Crystal, Symmetry, System, Functional, Remark, Result, experiment
zinc-blende InP, F-43m, "Ir substituting for In, 1 in 16", WC, doubtful: it includes the strain energy of another functional's geometry, substitutional energy 1.53 eV, -
monazite-type CaSO4, -, -, PBEsol, -, E_f -2.29 eV/atom, "CaSO4 (orthorhombic, Cmcm): formation enthalpy = -1434.1 kJ/mol (298 K)"
Cd2Zn4S3Se3, Pmm2, "neutral Se vacancy (site 2 of 3), 24-atom cell, from the pure elements", LDA, doubtful: it includes the strain energy of another functional's geometry, formation energy E_f 3.84 eV, -
MgSbSe2I, C2/m, "(010) surface, film thickness 4.0 Å", LDA, -, ionization energy 6.06 eV, -
intermetallic TiTa5, P21/m, -, PET-MAD-S 1.6 (machine-learned potential), -, average volume per atom 18.0 Å3/atom, -
yttrium boride (YB6), Pm-3m, "ruthenium replacing yttrium, 1 out of 8", HSE06, -, D(E) averaged from about 0.4 eV below to about 0.4 eV above E_F 0.086 states/eV per atom, -
SbTeSe, C2/m, "germanium replacing antimony, 1 out of 12", LDA, doubtful: it includes the strain energy of another functional's geometry, substitutional energy 0.24 eV, -
intermetallic CuZn2Al, Pmmn, -, HSE06, doubtful: it includes the strain energy of another functional's geometry, E_f -0.05 eV/atom, -